First-principles data

r2SCAN on HSE06 geometries run on wurtzite AlN (P63mc), Zn on Al's site next to Zr on Al's site, charge +1, spin 1/2, about Cs symmetry, nucleus: N with 4 Al at 1.89 Å, 2.92 Å from the atom with the most spin, mean of 2 alike finished: ¹⁴N quadrupole coupling constant e²qQ/h = 0.29 MHz, spin density integrated over the atom's Voronoi cell = 0.049 electrons